First-principles data

1. hafnium zirconium oxide Hf3ZrO8 [Pmm2], neutral oxygen vacancy (site 3 of 6), 24-site supercell: DFT-PBEsol maximum atomic displacement in the host lattice 0.189 Å
2. tin platinum selenide SnPtSe4 [P-3m1], neutral platinum interstitial, 24-site supercell: PBE+D3(BJ) maximum atomic displacement in the host lattice 0.469 Å
3. calcium zirconium niobium oxide CaZrNb2O8 [C2], neutral oxygen vacancy (site 3 of 4), 24-site supercell: DFT-PBE maximum atomic displacement in the host lattice 0.266 Å
4. Pb2Si3C5 [C2], neutral carbon vacancy (site 2 of 3), 30-site supercell: DFT-PBE maximum atomic displacement in the host lattice 0.275 Å
5. AuCu3-type Sn3La, neutral lanthanum interstitial, 32-site supercell: DFT-PBEsol maximum atomic displacement in the host lattice 0.636 Å
6. 1T-HfSe2 [P-3m1], neutral hydrogen interstitial defect, (0001)-oriented, in-plane biaxial strain of +0.8%, supercell size 27 atoms: PBE+D3(BJ) maximum atomic displacement in the host lattice 0.158 Å
7. GeSi3 [C2/m], neutral silicon interstitial, 32-site supercell: DFT (LDA) maximum atomic displacement in the host lattice 2.162 Å
8. AlBAsSb [R3m], neutral hydrogen interstitial defect, 28-site supercell: DFT-PBE maximum atomic displacement in the host lattice 0.651 Å
9. fluorite-type Ga2Au, neutral hydrogen interstitial defect, 24-site supercell: DFT-r2SCAN maximum atomic displacement in the host lattice 0.325 Å
10. Ga2AlP2As [P3m1], neutral Ga interstitial, 24-atom cell: DFT-PBEsol maximum atomic displacement in the host lattice 0.184 Å
11. indium gallium antimonide In3GaSb4 [P-43m], neutral antimony interstitial, 32-site supercell: DFT-PBE maximum atomic displacement in the host lattice 1.036 Å
12. alpha-Si3N4 [P31c], neutral silicon interstitial, 28-site supercell: DFT-PBE maximum atomic displacement in the host lattice 0.286 Å
13. CaFCl [P4/nmm], neutral chlorine interstitial, (001)-oriented, in-plane biaxial strain of +0.75%, supercell size 24 atoms: DFT (LDA) maximum atomic displacement in the host lattice 2.462 Å
14. indium gallium aluminum nitride InGaAl2N4 [Pmm2], neutral gallium interstitial, 32-site supercell: DFT-PBEsol maximum atomic displacement in the host lattice 0.916 Å
15. HgCdSSe [P3m1], neutral lithium interstitial defect, 36-site supercell: DFT-r2SCAN maximum atomic displacement in the host lattice 0.270 Å
16. Mg4S2SeTe [P3m1], neutral fluorine interstitial defect, 32-site supercell: DFT-PBE maximum atomic displacement in the host lattice 0.439 Å
17. SnSi5C6 [P3m1], neutral carbon interstitial, 36-site supercell: DFT-PBE maximum atomic displacement in the host lattice 0.750 Å
18. Sn5SiGe6 [P31m], neutral Li interstitial, 36-atom cell: DFT-PBE maximum atomic displacement in the host lattice 0.068 Å
19. zirconium oxide ZrO2 [Ccce], neutral oxygen vacancy, (110)-oriented, in-plane biaxial strain of +2%, supercell size 24 atoms: DFT-PBEsol maximum atomic displacement in the host lattice 0.114 Å
20. platinum palladium silicide Pt3PdSi4 [Pm], neutral nitrogen interstitial defect, 32-site supercell: DFT-r2SCAN maximum atomic displacement in the host lattice 0.635 Å
21. zirconium tungsten nitride ZrWN2 [P-6m2], neutral zirconium interstitial, 32-site supercell: DFT-PBEsol maximum atomic displacement in the host lattice 0.327 Å
22. AlBN2 [Pm], neutral nitrogen interstitial, 32-site supercell: DFT-PBEsol maximum atomic displacement in the host lattice 0.862 Å
23. gallium aluminum nitride GaAl3N4 [R-3m], neutral oxygen interstitial defect, 32-site supercell: DFT-PBE maximum atomic displacement in the host lattice 0.699 Å
24. GeSi2N4 [I-42d], neutral hydrogen interstitial defect, 28-site supercell: DFT-PBE maximum atomic displacement in the host lattice 0.233 Å